DFT results

[GGA-PBEsol] Hf3In (space group Pm-3n), at 6 GPa (remark: without LO-TO splitting): highest optical phonon frequency at Γ = 217 cm⁻¹
[r²SCAN] α-PbO2-type germania, +3.6% shear, axes [001] and [010]: elastic strain energy = 5.147 meV atom⁻¹, shear stress = 5.010 GPa
[HSE] CaAl2B2O7 (space group R32), at 8 GPa: calculated min. direct gap = 6.754 eV
[MS1] MnFe2Si3 (space group Cmmm): near-Fermi-level density of states (DOS, window half-width ≈ 0.2 eV) = 0.409 states/eV per atom, spin polarization near the Fermi level = -37.59 %, maximum local spin moment = 2.046 μ_B
[r²SCAN] trigonal Ba3HfZr2O9 (space group P-3m1, no. 164) (remark: doubtful): hole conductivity effective mass (directional harmonic mean) = 1.276 m0
[r²SCAN] monoclinic Ga4In2N4SbP (space group Cm, no. 8): formation energy = -0.17 eV per atom
[HSE] trigonal InGa3P3Sb (space group P3m1, no. 156), -0.8% (11-20) biaxial strain: calculated min. direct gap = 0.304 eV, elastic strain energy = 1.556 meV atom⁻¹, ⟨σ_∥⟩ (tension positive) = -1.300 GPa
[r²SCAN] rhombohedral InGa2AlO6 (space group R-3, no. 148) (remark: without LO-TO splitting): highest optical phonon frequency at Γ = 701 cm⁻¹
[MACE-MPA-0 (machine-learned potential)] cubic ZrNbV4 (space group F-43m, no. 216): mean atomic volume = 15.7 Å³ per atom
[LDA] tetragonal CaYPt2 (space group P4/mmm, no. 123), +0.75% strain applied along the [001] axis (remark: doubtful): average Fermi velocity = 7.203 10⁵ m/s
[HISS] hexagonal Sr2NiAuP2 (space group P-6m2, no. 187): calculated E_g = 0.00 eV
[MS0] TiMoS4 (space group R3m) (remark: doubtful: it includes the strain energy of another functional's geometry): formation energy = -1.02 eV per atom
[rVV10] BiAsS (space group C2/m), at 1 GPa: mean atomic volume = 26.2 Å³ per atom
[optB88-vdW] tetragonal ZrMoN (space group P4/nmm, no. 129) (remark: without LO-TO splitting): highest optical phonon frequency at Γ = 535 cm⁻¹
[PET-OMat-S (machine-learned potential)] orthorhombic V2CN (space group Amm2, no. 38): formation energy = -0.52 eV per atom
[SevenNet-0 (machine-learned potential)] SrGa2O4 (space group P21/m): G_VRH = 57.16 GPa, modulus of elasticity (Hill average) = 148.5 GPa, Poisson's ratio from the Hill-averaged bulk and shear moduli = 0.299, longitudinal sound velocity v_l (polycrystalline) = 6.028 km s⁻¹, polycrystalline shear wave velocity = 3.228 km s⁻¹, elastic Debye temperature θ_D = 461.4 K
[rMS-RPBEl] rhombohedral rubidium dichloroiodide (space group R-3m, no. 166) (remark: doubtful): hole conductivity effective mass (directional harmonic mean) = 2.307 m0
[HSE] tetragonal Rb2YH5 (space group I4mm, no. 107) (remark: without LO-TO splitting): highest optical phonon frequency at Γ = 1335 cm⁻¹
[HSE] cubic ScZrRhCu (space group F-43m, no. 216): formation energy = -0.64 eV per atom
[PET-MAD-S 1.6 (machine-learned potential)] rhombohedral ordered Cd0.25Zn0.75O (space group R3m, no. 160): wavenumber of the lowest-lying optical phonon at the Brillouin zone centre (negative if imaginary) = 44.17 cm⁻¹, isotropic average of the lattice thermal conductivity tensor at 300 K = 14.54 W m-1 K-1, lattice contribution to the thermal conductivity normal to the c axis at 300 K = 17.96 W m-1 K-1, lattice thermal conductivity κ_L along c at 300 K = 7.708 W m-1 K-1, orientation-averaged phonon thermal conductivity at 300 K for isotopically pure material = 15.55 W m-1 K-1
[HSE06+BSE] rhombohedral MgLa2TiO6 (space group R-3, no. 148) (remark: doubtful): lowest direct exciton binding energy = 0.706 eV, optical gap (lowest bright exciton) = 4.380 eV, BSE refractive index at 589 nm = 2.280
[r²SCAN] orthorhombic MgMn2Hg2Te5 (space group Imm2, no. 44) (remark: not the ground state): formation energy = -0.52 eV per atom
[LDA] hexagonal In2Ni2Te (space group P-6m2, no. 187): near-Fermi-level density of states (DOS, window half-width ≈ 0.2 eV) = 0.722 states/eV per atom, spin polarization near the Fermi level = -5.13 %, maximum local spin moment = 0.132 μ_B
[r²SCAN] tetragonal platinum(II) sulfide (space group P42/m, no. 84), -3% strain applied along the [110] axis: elastic strain energy = 7.717 meV atom⁻¹, longitudinal stress in uniaxial tension (+) or compression (−) = -4.721 GPa